Computed values

We ran optB88-vdW//r2SCAN+rVV10 on tricarbonyl(trimethylenemethane)ruthenium adsorbed on a full inhibitor layer of (dimethylamino)dimethyl(octyl)silane (bound by SiMe2(nOct)(NMe2) + H* → SiC10H23* + C2H7N; 0.7 per nm²) on methylated amorphous SiO$_2$ with 2.8 Si-CH$_3$/nm² and 1.4 OH/nm² (model of SiOCH) (1.45 nm² cell) (remark: not checked against measurements; one patch of a glass that a learned potential made; the slab may have a lower form) and found that its energy of molecular adsorption, with negative values meaning bound is -0.73 eV.
When an isolated neutral Co–Nb atom pair (lowest electronic state found, positive if the Nb end is positive) is calculated with scalar-relativistic r2SCAN, the dipole moment at R = 2 Å is 1.57 D.
We ran DFT (r2SCAN) on Co on Ga's site in beta-Ga2O3 in C2/m (octahedral Ga site, neutral) and found that its Co off-centering distance d$_{off}$ is 0.09 Å.
We ran r2SCAN-D4/SMD//B3LYP-D4 on Ge–Si bond cleavage in GeH(GeH$_3$)$_2$-SiH$_3$ (a cluster model of SiGe) by OH⁻ in aqueous solution (3 further explicit waters, etchant at 1 mol/L, direct path with no adduct) (remark: this method missed its lab check; the change with temperature is unreliable; ωB97M-V's barriers for Ge and SiGe are far above those from measured etch rates) and found that its log10 of the Eyring rate constant per bond (s⁻¹) at 80 °C and 1 M etchant is -7.2.
When the gas-phase EI fragmentation pathway SnH$_3$(NCO) + e⁻ → SnH$_2$(NCO) + H⁺ + 2e⁻ is calculated with ωB97M-V//ωB97X-D3(BJ) (remark: not checked against measurements), the thermodynamic energy threshold E$_{thr}$ at 0 K is 16.60 eV.
When the nearest metal to an H on metal at an O vacancy holding one H (charge -1; with two electrons trapped on metals) in amorphous In-Ga oxide (In:Ga = 1:5) is calculated with HSE06 ΔSCF on r2SCAN geometries (remark: not checked against measurements; a learned potential made the glass; some sites include a lasting rearrangement of the glass; most sites are probably less stable than at charge +1), the intersite spread in the chemical shift of the Ga 2p photoelectron binding energy (1σ, restricted to the 6 sites where that atom is Ga) is 0.20 eV.
When the band of the C-H stretch of CH bonded to two C and Hf (5 modes per cell) at the reacting site after the step Si-H* + HfCp(NMe2)3 → Si-Hf(C5H5)(NMe2)2* + HNMe2 on H-passivated Si(100)-2×1 surface made up of H–Si–Si–H dimers (1.2 nm² cell) is calculated with rev-vdW-DF2 (remark: not checked against measurements; the product may have lower forms), the infrared band strength per cell for out-of-plane polarisation is 1.7 km/mol.
We ran harmonic transition-state theory on r2SCAN+rVV10//rev-vdW-DF2 on the reaction BH$_3$* + F* → BH$_2$* + HF* on Ir(111) precovered with 7.8 F per nm² (1.03 nm² cell) (remark: the same calculation in rev-vdW-DF2 missed its lab check on clean surfaces' barriers; may be too fast, as any rise to the separated fragments isn't counted) and found that its log10(k$_f$/s⁻¹) at 200 °C, per site at unit coverages is 7.0, its log10(k$_f$/s⁻¹) at 300 °C, per site at unit coverages is 8.1 and its log10(k$_f$/s⁻¹) at 400 °C, per site at unit coverages is 8.9.
When O migration by the interstitial mechanism in Au in Fm-3m (at the highest saddle for diffusion in three dimensions, O next to 6 Au) is calculated with DFT (r2SCAN) (remark: rough, from a coarse k-mesh), the relaxation volume is 13.6 Å³.
When Mn$_\text{Ga}$ in GaN (charge +2, spin 1, about C3v symmetry, nucleus: Ga with 4 N at 1.94 to 1.96 Å, 5.53 Å from the atom with the most spin, mean of 6 alike) is calculated with r2SCAN on HSE06 geometries, the ⁶⁹Ga quadrupole coupling constant is 4.80 MHz and the Voronoi spin population of the atom is 0.000 electrons.
When the reaction Al(hfac)* + F* + Hhfac(g) → Al(hfac)2* + HF(g) at a top Al atom (originally bonded to 5 F) on α-AlF3(01-12) at its fivefold site (1.92 nm² cell) is calculated with HSE06-D3(BJ)//r2SCAN+rVV10 (remark: not checked against measurements; a state may be metastable), the reaction energy of the ligand's uptake is 1.32 eV.
When the reaction Ru(acac)(CO)* → Ru(acac)* + CO* on Ru(0001) (acac: acetylacetonate) is calculated with rev-vdW-DF2, the breaking Ru-C bond distance at the TS is 2.34 Å, the modulus of the imaginary harmonic frequency of the transition structure on a rigid slab is 90 1/cm, the net Bader charge on the adsorbate in the activated complex is -0.55 e and the zero-point vibrational energy correction to the forward reaction barrier is -0.07 eV.
We ran rev-vdW-DF2 on an ordered monolayer of the alcohol C8H18O (R-OH → RO* + H*, R = octyl, H* on a surface anion) on bare α-Al2O3(0001) (3.41 molecules per nm², 2 per cell) (remark: protons moved, so the layer isn't quite the equation's product; a surface atom has sunk, which raises the work function, and another form may be as low) and found that its number of gauche defects in the tails is 0 per cell, its mean count of surface attachment bonds is 1 per molecule and its mean bonding distance between oxygen in the molecule and aluminum in the surface is 1.82 Å.
When electron-impact cracking of TaF$_3$Cl gas to TaF$_3$⁺ + Cl + 2e⁻ is calculated with B2GP-PLYP-D3(BJ)//ωB97X-D3(BJ) (remark: not checked against measurements), the thermodynamic energy threshold E$_{thr}$ at 0 K is 12.32 eV.
When the gas-phase reaction MoOF4 + cyclo[NHSiH2NHSiH2] → Mo(cyclo[NSiH2NHSiH2])(OH)F4 (second reactant: a molecular model of a silazane ring of two Si; surface modeled: silicon nitride) is calculated with transition-state theory with Eckart tunneling on ωB97M-V//ωB97X-D3(BJ) (remark: not checked against measurements; a structure keeps a stray imaginary mode), the log10(k$_∞$/cm³ molecule⁻¹ s⁻¹) at 100 °C is -34.1, the log10(k$_∞$/cm³ molecule⁻¹ s⁻¹) at 200 °C is -30.1, the log10(k$_∞$/cm³ molecule⁻¹ s⁻¹) at 300 °C is -27.5 and the log10(k$_∞$/cm³ molecule⁻¹ s⁻¹) at 400 °C is -25.6.
We ran rev-vdW-DF2 on r2SCAN+rVV10 geometries on one Ga atom on free-standing monolayer 1T-PtS2 with one S vacancy in the upper face (remark: the same calculation in r2SCAN+rVV10 missed its lab check; may not be converged; a lower state that displaces an atom of the sheet isn't counted) and found that its maximum binding energy over all sites, relative to the free atom (positive = bound) is 2.70 eV and its energy at the global minimum site vs. adatom on the pristine sheet is -0.92 eV.
We ran hybrid DFT (HSE06) on polar orthorhombic (Pca21) Hf0.5Zr0.5O2 with Fe on 12.5% of the cation sites and compensating vacancies on 3.12% of the O sites (stress-free, one quasi-random Hf14Zr14Fe4O62 cell) and found that its average clamped static dielectric constant is 24.4, its clamped static relative permittivity along a (long axis) is 20.2, its strain-clamped static dielectric constant ε$_{bb}$ is 24.6 and its low-frequency dielectric constant along [001], the polar axis, at constant strain is 28.5.
We ran transition-state theory on r2SCAN+rVV10 on trimethylindium adsorbed on a full inhibitor layer of (dimethylamino)trimethylsilane (bound by SiMe3(NMe2) → SiC5H14N* + ½ H2; 2.0 per nm²), less one molecule per cell, on pristine Mo(110) (1.54 nm² cell) (remark: not checked against measurements; with estimated vibrations) and found that its Arrhenius activation energy for molecular desorption (250 °C) is 0.61 eV, its log10(ν$_{des}$ / s⁻¹) for desorption of the intact molecule at 250 °C is 16.3, its log10 of the first-order rate constant for molecular desorption in s⁻¹ at 150 °C is 9.0, its log10 of the first-order rate constant for molecular desorption in s⁻¹ at 250 °C is 10.4 and its log10 of the first-order rate constant for molecular desorption in s⁻¹ at 350 °C is 11.3.
We ran LAK on r2SCAN geometries on an O atom (bonded to 2 In and 2 Zn; 3.80 Å from the defect) at an O vacancy (charge 0; the missing O was bonded to 4 In; nearest metals In at 1.7 Å, In at 1.9 Å, In at 2.4 Å, In at 2.7 Å and In at 3.6 Å) in amorphous phase of In-Ga-Zn-O with 2:1:1 cation stoichiometry (remark: such values missed their lab check; a learned potential made the glass) and found that its ¹⁷O quadrupolar coupling constant C_Q is -2.62 MHz.
We ran rev-vdW-DF2 on the reaction CH3C(CH2)CH2* → CH3C(CH)CH2* + H* on Al-terminated Al3Ta(110) (remark: not checked against measurements) and found that its ΔE$_r$ (each adsorbed species calculated separately) is 1.20 eV.
We ran hybrid DFT (HSE06) on As$_\text{Si}$ in β-Si$_3$N$_4$ (charge 0, spin 1/2, about Cs symmetry, nucleus: Si with 4 N at 1.72 to 1.74 Å, 5.87 Å from the atom with the most spin, mean of 2 alike) (remark: this charge is never the stable one) and found that its Voronoi spin population of the atom is 0.004 electrons, its s contribution to the site's PAW-sphere spin magnetisation is 0.001 electrons and its atomic p spin population ρ$_p$ (PAW sphere) is 0.002 electrons.
When a shorted capacitor of wurtzite Ga0.67Sc0.33N (0001) between Ti(0001) electrodes (8 cation planes thick, ordered alloy with zigzag chains of the rarer cation, hcp Ti strained to fit the film, single domain) is calculated with r2SCAN+rVV10 (remark: not checked against measurements; an electrode reconstructed; an interface reacted), the out-of-plane polarization ratio P$_{mid}$-film/P$_{bulk}$ is 103 %.
When a near-interface As dangling bond back-bonded to one Al, one Ga and one In in Al$_2$O$_3$/As-terminated In$_{0.5}$Ga$_{0.5}$As(001) (1.1 Å into the In0.5Ga0.5As from interface 1, the upper As-terminated (001) face of In0.5Ga0.5As against Al2O3) is calculated with hybrid DFT (HSE06) (remark: one site in one model; one charge is only metastable; this method failed its lab check on Si and SiC), the thermodynamic charge-state transition energy (+1/0) from the valence band top of In$_{0.5}$Ga$_{0.5}$As is 0.56 eV, the thermodynamic transition level (+1/0), energy below the conduction band edge of In$_{0.5}$Ga$_{0.5}$As is -0.04 eV, the thermodynamic charge-state transition energy (+1/0) measured from the valence band top of amorphous Al$_2$O$_3$ is 4.63 eV, the trap depth below the conduction band of amorphous Al$_2$O$_3$, +1/0 transition is 0.81 eV, the thermodynamic charge-state transition energy (0/-1) from the valence band top of In$_{0.5}$Ga$_{0.5}$As is 0.62 eV and the thermodynamic transition level (0/-1), energy below the conduction band edge of In$_{0.5}$Ga$_{0.5}$As is -0.10 eV.
We ran rev-vdW-DF2//r2SCAN+rVV10 on the etch step *Ni + *OH + HCl(g) → *Ni-Cl + H2O(g) (HCl turning OH into H2O; once the site has reacted with 1 HCl) on bare NiO(100) (1.38 nm² cell) (remark: not checked against measurements; no Hubbard U) and found that its adsorption energy of the unreacted molecule (negative = exothermic) is -0.47 eV, its reaction energy at infinite separation of both reactants and products is -0.31 eV, its reaction energy before product desorption, relative to the separated reactants is -0.24 eV and its desorption energy of the product molecule is -0.06 eV.